{"formula": "tetragonal Ti2Al3", "sg": "P4/m", "case": "(110) face, 13.3 Å thick film", "xc": "r2SCAN", "DOS near E_F (about ±0.2 eV) [states/eV per atom]": 0.763}
{"formula": "tetragonal AuSn5P4", "sg": "I4/mmm", "case": "(100) face, 3.9 Å thick film", "xc": "HSE06", "remark": "doubtful", "DOS near E_F (about ±0.2 eV) [states/eV per atom]": 0.365}
{"formula": "monoclinic Nb2Mo3", "sg": "C2/m", "case": "(100) face, 19.4 Å thick film", "xc": "r2SCAN", "DOS near E_F (about ±0.2 eV) [states/eV per atom]": 0.620}
{"formula": "L12 Pt3In", "sg": "Pm-3m", "case": "(111) surface, 11.5 Å film", "xc": "TM", "DOS near E_F (about ±0.2 eV) [states/eV per atom]": 0.855}